formula & symmetry & case & theory & remark & result \\
\hline
w-aluminium nitride & - & Si incorporated on the N sublattice (Si_{N}), q = +1, 2 unpaired e⁻, directional avg., excl. free-carrier scattering & r2SCAN + T-matrix and Boltzmann transport & this method missed its lab check on dopants that give free carriers; the defect's scattering is probably a little low; leaves out scattering by the defect's spin or reorientation; rough, as it's largely extrapolated to long waves & lattice thermal conductivity at 300 K for a defect concentration of 1 × 10²¹ cm⁻³ 24.9 W/(m K) \\
4H-carborundum & P6_3mc & Cd incorporated on the Si sublattice (Cd_{Si}), 4H polytype, hexagonal silicon site, q = +1, 3 unpaired spins, without phonon-carrier scattering, defect density 1e20 cm⁻³, orientation-averaged & r2SCAN + T-matrix and Boltzmann transport & this method missed its lab check on dopants that give free carriers; leaves out scattering by the defect's spin or reorientation & κ_lat at 300 K with the defects modeled as pure mass disorder 174 W/(m K) \\
cubic diamond (carbon) & - & substitutional Zn (Zn_{C}), neutral defect with 2 unpaired electrons, concentration 1 × 10²⁰ cm⁻³ & PBEsol (partly with r2SCAN force constants) + T-matrix and Boltzmann transport & the same calculation in r2SCAN missed its lab check; leaves out scattering by the defect's spin or reorientation; rough, as its spin state depends on the k-points & κ_lat at 300 K with the defects modeled as pure mass disorder 636 W/(m K); lattice thermal conductivity at 300 K with defect scattering from force-constant changes only 311 W/(m K) \\
zincblende zinc telluride & - & P incorporated on the Zn sublattice (P_{Zn}), charge state +1, free-carrier scattering neglected, defect concentration 1 × 10²⁰ cm⁻³ & HSE06 (partly with r2SCAN force constants) + T-matrix and Boltzmann transport & the same calculation in r2SCAN missed its lab check on dopants that give free carriers; the defect's scattering is probably a little low; from a small supercell, whose images affect the defect strongly & lattice thermal conductivity at 300 K with defect scattering from force-constant changes only 6.23 W/(m K) \\
zinc blende boron phosphide & No. 216 & Cu incorporated on the B sublattice, defect charge -2, carrier-phonon scattering not included & PBEsol (partly with r2SCAN force constants) + T-matrix and Boltzmann transport & the same calculation in r2SCAN missed its lab check on dopants that give free carriers; from a small supercell, whose images affect the defect strongly & lattice thermal conductivity at 300 K for a defect concentration of 1 × 10¹⁷ cm⁻³ 490 W/(m K); lattice thermal conductivity κL (300 K, 1e18 defects/cm³) 454 W/(m K); phonon thermal conductivity at 300 K and a defect density of 1 × 10¹⁹ cm⁻³ 334 W/(m K); lattice thermal conductivity at 300 K for a defect concentration of 1 × 10²⁰ cm⁻³ 158 W/(m K); lattice thermal conductivity at 300 K for a defect concentration of 1 × 10²¹ cm⁻³ 54.2 W/(m K) \\
ZnInGaO4 & R3m & Mn on Zn's site, ordered model, charge +1, 4 unpaired electrons, no free-carrier scattering, averaged over directions & PBEsol (partly with r2SCAN force constants) + T-matrix and Boltzmann transport & the same calculation in r2SCAN missed its lab check on dopants that give free carriers; the defect's scattering is probably a little low; leaves out scattering by the defect's spin or reorientation; the real, disordered material conducts heat much less well & lattice thermal conductivity at 300 K for a defect concentration of 1 × 10¹⁷ cm⁻³ 22.7 W/(m K); lattice thermal conductivity κL (300 K, 1e18 defects/cm³) 22.7 W/(m K); phonon thermal conductivity at 300 K and a defect density of 1 × 10¹⁹ cm⁻³ 22.4 W/(m K); lattice thermal conductivity at 300 K for a defect concentration of 1 × 10²⁰ cm⁻³ 20.4 W/(m K); lattice thermal conductivity at 300 K for a defect concentration of 1 × 10²¹ cm⁻³ 14.0 W/(m K) \\
sphalerite zinc monoselenide & - & B incorporated on the Se sublattice (B_{Se}), 1 × 10^20 defects per cm^3, each with charge -1 and 2 unpaired electrons, no phonon scattering by free carriers & HSE06 (partly with r2SCAN force constants) + T-matrix and Boltzmann transport & the same calculation in r2SCAN missed its lab check on dopants that give free carriers; the defect's scattering is probably a little low; leaves out scattering by the defect's spin or reorientation; from a small supercell, whose images affect the defect strongly & lattice thermal conductivity at 300 K with a boundary scattering length of 20 nm 3.42 W/(m K); lattice thermal conductivity at 300 K with a boundary scattering length of 100 nm 6.36 W/(m K); lattice thermal conductivity at 300 K with a boundary scattering length of 1000 nm 10.4 W/(m K) \\
cubic aluminum monophosphide & - & Ru incorporated on the Al sublattice (Ru_{Al}), charge state +1, free-carrier scattering neglected, defect concentration 1 × 10²⁰ cm⁻³ & r2SCAN + T-matrix and Boltzmann transport & this method missed its lab check on dopants that give free carriers; the defect's scattering is probably a little low & lattice thermal conductivity at 300 K with a boundary scattering length of 20 nm 10.9 W/(m K); lattice thermal conductivity at 300 K with a boundary scattering length of 100 nm 21.3 W/(m K); lattice thermal conductivity at 300 K with a boundary scattering length of 1000 nm 34.3 W/(m K) \\